First-principles data

rev-vdW-DF2 gives rhombohedral TeS2 (tellurium disulfide) [R-3m] a calculated band gap of 0.26 eV. DFT-LDA predicts that CsCl-type PdIn (remark: without LO-TO splitting) has a highest zone-center phonon frequency of 148 cm⁻¹. r2SCAN+SOC predicts that tetragonal BaCaPF [P4/nmm] has a hole mass (harmonic mean over directions) of 1.817 m_e. DFT (PBEsol) predicts that L10 PtMn (+1.6% uniaxial strain along [001], other dimensions held) has an energy relative to the unstrained cell of 3.163 meV/atom and a uniaxial stress, positive in tension of 4.664 GPa. PET-OMAD-S (machine-learned potential) predicts that Ba2Sb [Fm-3m] has a volume of 44.9 Å³ per atom. r2SCAN meta-GGA gives monoclinic PbSn5Se6 [C2/m] a volume of 27.6 Å³ per atom. r2SCAN+rVV10 gives rhombohedral CdZn3Ge2O8 [R-3m] (on the lattice of CdZn3Sn2O8) a calculated smallest direct gap of 1.194 eV. r2SCAN meta-GGA predicts that orthorhombic Ru3PtAl4 [Pmmm] (on the lattice of Ru3NiAl4) has a mean distance to the nearest neighbour of 2.528 Å and a mean distance from the Pt site to its 14 nearest neighbours of 2.738 Å. rev-vdW-DF2 gives rhombohedral BSe (boron monoselenide) [R-3m] a lowest optical phonon at the zone centre (negative if imaginary) of 126.7 cm⁻¹. DFT (PBEsol) predicts that triclinic Gd3CuO6 [P-1] has a net magnetic moment of 2.10 μB per atom. PBEsol+D3 gives tetragonal InAlN2 [P-4m2] (at 3 GPa) a volume of 12.5 Å³ per atom. PBEsol on HSE06 bands with spin–orbit coupling gives Ga2O3 [R3m] an electron mobility at 300 K (mean over directions) of 211.2 cm²/(V s), an electron mobility at 300 K (in the basal plane) of 220.7 cm²/(V s), an electron mobility at 300 K (along c) of 192.3 cm²/(V s), an electron mobility at 300 K (in the strained plane, on average) of 220.7 cm²/(V s) and an electron mobility at 300 K (normal to the strained plane) of 192.3 cm²/(V s). As measured, Ga2O3 (C2/m) has an electron mobility of 180 cm²/(V s). As measured, Ga2O3 (β) has an electron mobility of 184 cm²/(V s) (298 K, Hall mobility, highest reported). As measured, Ga2O3 (β, C2/m) has an electron mobility of 182 cm²/(V s).